TASK predicts that α-yttrium dicarbide (remark: not checked against measurements) has a ballistic conductance per unit area across the (001) plane of 0.824 ×10¹⁵ S/m², a ballistic conductance per unit area across the (100) plane of 0.619 ×10¹⁵ S/m², a ballistic conductance per unit area across the (110) plane of 0.565 ×10¹⁵ S/m², a ballistic conductance per unit area across the (101) plane of 0.680 ×10¹⁵ S/m², a ballistic conductance per unit area across the (111) plane of 0.614 ×10¹⁵ S/m² and a mean ballistic G/A, averaged over all planes of 0.679 ×10¹⁵ S/m².

HSE gives the tantalum rhodium germanide TaRhGe [Pnma] (relaxed using the r2SCAN functional, b the shortest axis and c the longest) a ballistic conductance per unit area across the (111) plane of 0.112 ×10¹⁵ S/m².

HSE gives the tungsten nickel boride W2NiB2 [Immm] (r2SCAN-optimized geometry with lattice parameters a < b < c) a ballistic conductance per unit area across the (001) plane of 0.390 ×10¹⁵ S/m², a ballistic conductance per unit area across the (100) plane of 0.411 ×10¹⁵ S/m², a ballistic conductance per unit area across the (010) plane of 0.370 ×10¹⁵ S/m², a ballistic conductance per unit area across the (110) plane of 0.401 ×10¹⁵ S/m², a ballistic conductance per unit area across the (101) plane of 0.404 ×10¹⁵ S/m² and a ballistic conductance per unit area across the (011) plane of 0.374 ×10¹⁵ S/m².

r2SCAN with spin–orbit coupling predicts that orthorhombic Pt3Si (structure optimized with r2SCAN, axes chosen so that b > a > c) has a ballistic conductance per unit area across the (111) plane of 0.198 ×10¹⁵ S/m².

r²SCAN predicts that the lithium barium antimonide Li4Ba3Sb4 [Immm] (r2SCAN-optimized geometry with lattice parameters a < b < c) (remark: without dispersion, so weakly bound layers or chains may lie too far apart; its Fermi surface is small, so slight doping could change this greatly; it has a gap, or nearly one, in some functional, so may be no metal) has a ballistic conductance per unit area across the (111) plane of 0.0182 ×10¹⁵ S/m².

r2SCAN with spin–orbit coupling gives HfCuSiAs [P4/nmm] (r2SCAN structure) a ballistic conductance per unit area across the (001) plane of 0.130 ×10¹⁵ S/m², a ballistic conductance per unit area across the (100) plane of 0.305 ×10¹⁵ S/m², a ballistic conductance per unit area across the (110) plane of 0.268 ×10¹⁵ S/m², a ballistic conductance per unit area across the (101) plane of 0.291 ×10¹⁵ S/m² and a ballistic conductance per unit area across the (111) plane of 0.262 ×10¹⁵ S/m².

HSE predicts that Ta2N [P-31m] (r2SCAN structure) has a ballistic conductance per unit area across the (0001) plane of 0.610 ×10¹⁵ S/m², a ballistic conductance per unit area across the (10-10) plane of 0.332 ×10¹⁵ S/m², a ballistic conductance per unit area across the (11-20) plane of 0.340 ×10¹⁵ S/m² and a ballistic conductance per unit area across the (10-11) plane of 0.468 ×10¹⁵ S/m².

r2SCAN with spin–orbit coupling predicts that the lutetium gold silicide LuAuSi [P-6m2] (r2SCAN-relaxed structure) has a ballistic conductance per unit area across the (0001) plane of 0.104 ×10¹⁵ S/m², a ballistic conductance per unit area across the (10-10) plane of 0.108 ×10¹⁵ S/m², a ballistic conductance per unit area across the (11-20) plane of 0.109 ×10¹⁵ S/m² and a ballistic conductance per unit area across the (10-11) plane of 0.114 ×10¹⁵ S/m².

r2SCAN with spin–orbit coupling predicts that the Ir-In compound IrIn3 [Pnma] (structure optimized with r2SCAN, axes chosen so that b > a > c) has a ballistic conductance per unit area across the (111) plane of 0.301 ×10¹⁵ S/m².

GGA-PBEsol predicts that Zr2Be17 [R-3m] (r2SCAN structure) has a ballistic conductance per unit area across the (0001) plane of 0.421 ×10¹⁵ S/m², a ballistic conductance per unit area across the (10-10) plane of 0.406 ×10¹⁵ S/m², a ballistic conductance per unit area across the (11-20) plane of 0.396 ×10¹⁵ S/m² and a ballistic conductance per unit area across the (10-11) plane of 0.408 ×10¹⁵ S/m².

GGA-PBEsol predicts that Zr5Sb3As [P63/mcm] (r2SCAN-relaxed structure) has a ballistic conductance per unit area across the (0001) plane of 0.502 ×10¹⁵ S/m², a ballistic conductance per unit area across the (10-10) plane of 0.350 ×10¹⁵ S/m², a ballistic conductance per unit area across the (11-20) plane of 0.353 ×10¹⁵ S/m² and a ballistic conductance per unit area across the (10-11) plane of 0.457 ×10¹⁵ S/m².

r2SCAN with spin–orbit coupling predicts that the tungsten nickel nitride W3Ni2N [P4132] (r2SCAN-relaxed structure) has a ballistic conductance per unit area across the (001) plane of 0.180 ×10¹⁵ S/m², a ballistic conductance per unit area across the (110) plane of 0.170 ×10¹⁵ S/m² and a ballistic conductance per unit area across the (111) plane of 0.172 ×10¹⁵ S/m².

r2SCAN with spin–orbit coupling gives Ca2Pd3Sb4 [I4/mmm] (r2SCAN structure) a ballistic conductance per unit area across the (001) plane of 0.113 ×10¹⁵ S/m², a ballistic conductance per unit area across the (100) plane of 0.408 ×10¹⁵ S/m², a ballistic conductance per unit area across the (110) plane of 0.443 ×10¹⁵ S/m², a ballistic conductance per unit area across the (101) plane of 0.406 ×10¹⁵ S/m² and a ballistic conductance per unit area across the (111) plane of 0.442 ×10¹⁵ S/m².

r²SCAN gives the Ca-Ga compound CaGa [Cmcm] (DFT-r2SCAN optimised structure, a_0 < c_0 < b_0) (remark: the lattice has imaginary phonons at 295 K in one or more functionals) a ballistic conductance per unit area across the (001) plane of 0.287 ×10¹⁵ S/m², a ballistic conductance per unit area across the (100) plane of 0.611 ×10¹⁵ S/m², a ballistic conductance per unit area across the (010) plane of 0.200 ×10¹⁵ S/m², a ballistic conductance per unit area across the (110) plane of 0.586 ×10¹⁵ S/m², a ballistic conductance per unit area across the (101) plane of 0.486 ×10¹⁵ S/m² and a ballistic conductance per unit area across the (011) plane of 0.297 ×10¹⁵ S/m².

GGA-PBEsol gives Re3B [Cmcm] (r2SCAN structure, axes a < c < b) a ballistic conductance per unit area across the (111) plane of 0.918 ×10¹⁵ S/m².

r²SCAN predicts that the Sr-Al compound SrAl2 [Imma] (DFT-r2SCAN optimised structure, a_0 < c_0 < b_0) has a ballistic conductance per unit area across the (111) plane of 0.158 ×10¹⁵ S/m².

RPBE gives ZrNiAl-type HfRuP (remark: not checked against measurements; the lattice has imaginary phonons at 295 K in one or more functionals) a ballistic conductance per unit area across the (0001) plane of 0.728 ×10¹⁵ S/m², a ballistic conductance per unit area across the (10-10) plane of 0.266 ×10¹⁵ S/m², a ballistic conductance per unit area across the (11-20) plane of 0.267 ×10¹⁵ S/m², a ballistic conductance per unit area across the (10-11) plane of 0.631 ×10¹⁵ S/m² and a mean ballistic G/A, averaged over all planes of 0.464 ×10¹⁵ S/m².

GGA-PBEsol gives rocksalt scandium bismuthide (r2SCAN-relaxed structure) (remark: without dispersion, so weakly bound layers or chains may lie too far apart) a ballistic conductance per unit area across the (001) plane of 0.172 ×10¹⁵ S/m², a ballistic conductance per unit area across the (110) plane of 0.178 ×10¹⁵ S/m² and a ballistic conductance per unit area across the (111) plane of 0.182 ×10¹⁵ S/m².

r²SCAN predicts that the platinum gallium phosphide Pt5GaP [P4/mmm] (r2SCAN-relaxed structure) (remark: the lattice has imaginary phonons at 295 K in one or more functionals) has a ballistic conductance per unit area across the (001) plane of 0.208 ×10¹⁵ S/m², a ballistic conductance per unit area across the (100) plane of 0.183 ×10¹⁵ S/m², a ballistic conductance per unit area across the (110) plane of 0.187 ×10¹⁵ S/m², a ballistic conductance per unit area across the (101) plane of 0.198 ×10¹⁵ S/m² and a ballistic conductance per unit area across the (111) plane of 0.193 ×10¹⁵ S/m².

r2SCAN with spin–orbit coupling predicts that the platinum germanide Pt3Ge2 [Cmcm] (DFT-r2SCAN optimised structure, a_0 < c_0 < b_0) has a ballistic conductance per unit area across the (111) plane of 0.638 ×10¹⁵ S/m².

HSE gives HfMoSi [Pnma] (r2SCAN structure, axes b < a < c) a ballistic conductance per unit area across the (111) plane of 0.292 ×10¹⁵ S/m².

HSE predicts that Heusler MgNi2In (r2SCAN-relaxed structure) has a ballistic conductance per unit area across the (001) plane of 0.961 ×10¹⁵ S/m², a ballistic conductance per unit area across the (110) plane of 0.978 ×10¹⁵ S/m² and a ballistic conductance per unit area across the (111) plane of 1.02 ×10¹⁵ S/m².

r2SCAN with spin–orbit coupling predicts that the hafnium antimonide HfSb [Cmcm] (r2SCAN-optimized geometry with lattice parameters a < b < c) has a ballistic conductance per unit area across the (111) plane of 0.267 ×10¹⁵ S/m².

HSE predicts that Lu3Ni2Ge3 [Cmcm] (r2SCAN structure, axes a < b < c) has a ballistic conductance per unit area across the (111) plane of 0.297 ×10¹⁵ S/m².

r²SCAN predicts that the Lu-Ni-Ga compound Lu6Ni2Ga [Immm] (r2SCAN-optimized geometry with lattice parameters a < b < c) has a ballistic conductance per unit area across the (001) plane of 0.185 ×10¹⁵ S/m², a ballistic conductance per unit area across the (100) plane of 0.274 ×10¹⁵ S/m², a ballistic conductance per unit area across the (010) plane of 0.213 ×10¹⁵ S/m², a ballistic conductance per unit area across the (110) plane of 0.247 ×10¹⁵ S/m², a ballistic conductance per unit area across the (101) plane of 0.240 ×10¹⁵ S/m² and a ballistic conductance per unit area across the (011) plane of 0.203 ×10¹⁵ S/m².

r2SCAN with spin–orbit coupling predicts that the Ca-Ag compound CaAg [Cmcm] (remark: not checked against measurements) has a ballistic conductance per unit area across the (111) plane of 0.572 ×10¹⁵ S/m² and a mean ballistic G/A, averaged over all planes of 0.547 ×10¹⁵ S/m².

TASK gives fluorite-type PtGa2 (remark: not checked against measurements) a ballistic conductance per unit area across the (001) plane of 0.938 ×10¹⁵ S/m², a ballistic conductance per unit area across the (110) plane of 0.889 ×10¹⁵ S/m², a ballistic conductance per unit area across the (111) plane of 0.930 ×10¹⁵ S/m² and a mean ballistic G/A, averaged over all planes of 0.918 ×10¹⁵ S/m².

HSE gives L12 NbRu3 [Pm-3m] (remark: not checked against measurements; this method has a lower state, which isn't used) a ballistic conductance per unit area across the (001) plane of 1.52 ×10¹⁵ S/m², a ballistic conductance per unit area across the (110) plane of 1.50 ×10¹⁵ S/m², a ballistic conductance per unit area across the (111) plane of 1.53 ×10¹⁵ S/m² and a mean ballistic G/A, averaged over all planes of 1.53 ×10¹⁵ S/m².

r²SCAN predicts that BaAl2Si2 [Pnma] (r2SCAN structure, axes b < a < c) (remark: its Fermi surface is small, so slight doping could change this greatly) has a ballistic conductance per unit area across the (001) plane of 0.0231 ×10¹⁵ S/m², a ballistic conductance per unit area across the (100) plane of 0.0350 ×10¹⁵ S/m², a ballistic conductance per unit area across the (010) plane of 0.0562 ×10¹⁵ S/m², a ballistic conductance per unit area across the (110) plane of 0.0536 ×10¹⁵ S/m², a ballistic conductance per unit area across the (101) plane of 0.0311 ×10¹⁵ S/m² and a ballistic conductance per unit area across the (011) plane of 0.0532 ×10¹⁵ S/m².

r2SCAN with spin–orbit coupling gives K2Hg7 [P-3m1] (r2SCAN structure) a ballistic conductance per unit area across the (0001) plane of 0.286 ×10¹⁵ S/m², a ballistic conductance per unit area across the (10-10) plane of 0.304 ×10¹⁵ S/m², a ballistic conductance per unit area across the (11-20) plane of 0.312 ×10¹⁵ S/m² and a ballistic conductance per unit area across the (10-11) plane of 0.319 ×10¹⁵ S/m².

LAK predicts that the zirconium copper silicide ZrCuSi2 [P4/nmm] (r2SCAN-relaxed structure) has a ballistic conductance per unit area across the (001) plane of 0.373 ×10¹⁵ S/m², a ballistic conductance per unit area across the (100) plane of 0.547 ×10¹⁵ S/m², a ballistic conductance per unit area across the (110) plane of 0.502 ×10¹⁵ S/m², a ballistic conductance per unit area across the (101) plane of 0.538 ×10¹⁵ S/m² and a ballistic conductance per unit area across the (111) plane of 0.503 ×10¹⁵ S/m².

LAK predicts that MnP-type palladium monosilicide [Pnma] (remark: not checked against measurements) has a ballistic conductance per unit area across the (111) plane of 0.552 ×10¹⁵ S/m² and a mean ballistic G/A, averaged over all planes of 0.549 ×10¹⁵ S/m².